Ag2SbSe3 (011) surface [Pnma, No. 62]
functional: r2SCAN+rVV10
surface energy per unit area: 0.5 J m⁻²

RbLa2Ti2TaO10 (001) surface [P4mm, No. 99]
functional: DFT-r2SCAN
surface energy per unit area: 0.3 J m⁻²

A15 Ta3Sb (221) surface
functional: DFT-r2SCAN
surface energy per unit area: 2.1 J m⁻²

PdSnAs (100) surface [P21/c, No. 14]
functional: DFT-r2SCAN
surface energy per unit area: 0.7 J m⁻²

Sc2TeS2 (010) surface [Immm, No. 71]
functional: r2SCAN+rVV10
surface energy per unit area: 0.6 J m⁻²

Th5GeAs4 (103) surface [Immm, No. 71]
functional: DFT-r2SCAN
surface energy per unit area: 1.1 J m⁻²

TaMo3 (121) surface [Immm, No. 71]
functional: DFT-r2SCAN
surface energy per unit area: 3.4 J m⁻²

Y3Au3Sb4 (211) surface [I-43d, No. 220]
functional: DFT-r2SCAN
remark: may be polar
surface energy per unit area: 1.0 J m⁻²

InSnS3 (10-11) surface [P-31m, No. 162]
functional: r2SCAN+rVV10
surface energy per unit area: 0.2 J m⁻²

cubic ZrN (100) surface
functional: r2SCAN+rVV10
surface energy per unit area: 1.9 J m⁻²

Ti3TaN (101) surface [Pm, No. 6]
functional: DFT-r2SCAN
surface energy per unit area: 2.4 J m⁻²

MgNb3N4 (010) surface [Cmmm, No. 65]
functional: DFT-r2SCAN
surface energy per unit area: 1.4 J m⁻²